{"compound": "K4CdP2", "space_group": "R-3m", "method": "r2SCAN+rVV10", "energy above hull [meV/atom]": 0.0, "cohesive energy [eV/atom]": 2.19, "density [g/cm³]": 2.22}
{"compound": "tetragonal Th2RuIr3Si4", "space_group": "P-4m2, #115", "method": "r2SCAN meta-GGA", "nearest neighbours (Ir–Si) [Å]": 2.43, "nearest neighbours (Ru–Si) [Å]": 2.43, "nearest neighbours (Th–Si) [Å]": 3.19}
{"compound": "MnGeTe3", "space_group": "R-3", "method": "r2SCAN+rVV10", "net moment [μB/atom]": 0.80}
{"compound": "monoclinic YBi3Cr4O12", "space_group": "Pm, #6", "method": "r2SCAN+U", "bulk modulus [GPa]": 194}
{"compound": "tetragonal Rb2MgH2F2", "space_group": "I4/mmm, #139", "method": "r2SCAN shifted to the HSE06 gap", "refractive index at 589 nm (across c)": 1.61, "refractive index at 589 nm (along c)": 1.57}
{"compound": "MnRh4Zn5", "space_group": "C2/m", "method": "r2SCAN meta-GGA", "states at the Fermi level per eV per atom of its element (Mn 3d)": 0.25, "states at the Fermi level per eV per atom of its element (Rh 4d)": 0.27, "states at the Fermi level per eV per atom of its element (Zn 3d)": 0.008}
{"compound": "trigonal HfNiAuAl", "space_group": "P-3m1, #164", "method": "r2SCAN meta-GGA", "volume [Å³/atom]": 16.2}
{"compound": "Sr5P4", "space_group": "Cmce", "method": "r2SCAN + SOC", "valence spin splitting [meV]": 0.00, "valence spin splitting coefficient α [eV Å]": 0.00, "conduction spin splitting [meV]": 0.00, "conduction spin splitting coefficient α [eV Å]": 0.00}
{"compound": "monoclinic KCuVCl5", "space_group": "C2/c, #15", "method": "r2SCAN+U", "energy above hull [meV/atom]": 16, "density [g/cm³]": 2.83}
{"compound": "orthorhombic SrLaAu10", "space_group": "Pmmm, #47", "method": "r2SCAN meta-GGA", "mean Bader charge (Sr) [e]": 1.50, "mean Bader charge (La) [e]": 1.79, "mean Bader charge (Au) [e]": -0.33}
{"compound": "ADP (ammonium dihydrogen phosphate)", "space_group": "I-42d, #122", "method": "HSE06 hybrid DFT", "theoretical band gap [eV]": 7.42, "measured": "optical gap = 6.8 eV (approximate one-photon absorption edge)"}
{"compound": "orthorhombic CsNdCdTe3", "space_group": "Cmcm, #63", "method": "r2SCAN+rVV10", "mean Bader basin volume (Cs) [Å³]": 39.7, "mean Bader basin volume (Nd) [Å³]": 21.3, "mean Bader basin volume (Cd) [Å³]": 22.7, "mean Bader basin volume (Te) [Å³]": 48.8}
{"compound": "Rb2ThMo3O12", "space_group": "C2/c", "method": "r2SCAN meta-GGA", "electrons per atom (filled shells, Mo 4d)": 3.4, "band centre from the valence band top (filled shells, Mo 4d) [eV]": -3.47, "electrons per atom (filled shells, O 2p)": 4.7, "band centre from the valence band top (filled shells, O 2p) [eV]": -1.81}
{"compound": "Heusler Ir2MnAl", "space_group": "Fm-3m, #225", "method": "r2SCAN meta-GGA", "plasma frequency [eV]": 4.56, "rms Fermi velocity [×10⁵ m/s]": 4.91, "resistivity times mean free path [×10⁻¹⁶ Ω m²]": 12.6}
{"compound": "orthorhombic MgMnSnO4", "space_group": "Imma, #74", "method": "HSE06 hybrid DFT", "theoretical band gap [eV]": 1.65}
{"compound": "tetragonal Pd7AgTe2", "space_group": "I4/mmm, #139", "method": "r2SCAN meta-GGA", "resistivity times mean free path along worst axis [×10⁻¹⁶ Ω m²]": 18.6}
{"compound": "monoclinic Y6Cu2C", "space_group": "P21/c, #14", "method": "r2SCAN meta-GGA", "volume [Å³/atom]": 24.7}
{"compound": "orthorhombic Nb2Si", "space_group": "Pnma, #62", "method": "r2SCAN meta-GGA", "interband ε2 (0.5 eV)": 63, "interband ε2 (0.75 eV)": 50, "interband ε2 (1 eV)": 39, "interband ε2 (1.25 eV)": 32, "interband ε2 (1.5 eV)": 29, "interband ε2 (2 eV)": 26}
{"compound": "alpha-SrGe(PO4)2", "method": "r2SCAN meta-GGA", "field gradient Vzz (Sr) [×10²¹ V/m²]": -5.64, "field gradient's asymmetry (Sr)": 0.35, "quadrupole coupling size (Sr) [MHz]": 41.6, "highest NQR line (Sr) [MHz]": 6.86, "field gradient Vzz (Ge) [×10²¹ V/m²]": -3.89, "field gradient's asymmetry (Ge)": 0.45}
{"compound": "cubic Cs4SrPb3F12", "space_group": "Im-3m, #229", "method": "r2SCAN meta-GGA", "mean Bader basin volume (Cs) [Å³]": 37.8, "mean Bader basin volume (Sr) [Å³]": 16.6, "mean Bader basin volume (Pb) [Å³]": 20.9, "mean Bader basin volume (F) [Å³]": 18.0}
{"compound": "Sc5ZrCo6", "space_group": "Cmmm", "method": "r2SCAN meta-GGA", "mean Bader charge (Sc) [e]": 1.43, "mean Bader charge (Zr) [e]": 1.30, "mean Bader charge (Co) [e]": -1.41}
{"compound": "Li2GdIO6", "space_group": "R-3", "method": "r2SCAN meta-GGA", "gap slope with pressure [meV/GPa]": 36.8, "theoretical gap slope with log volume [eV]": -4.13, "theoretical least direct gap slope with log volume [eV]": -5.43, "log moment slope with log volume": 0.01, "hydrostatic bulk modulus [GPa]": 112}
{"compound": "SrCeTi2O6", "space_group": "I-42m", "method": "r2SCAN+U", "resistivity times mean free path along worst axis [×10⁻¹⁶ Ω m²]": 31.2, "spin polarisation of current [%]": 100}
{"compound": "LuTaO4", "space_group": "P21/c", "method": "r2SCAN meta-GGA", "quadrupole coupling size (Ta) [MHz]": 853, "highest NQR line (Ta) [MHz]": 165}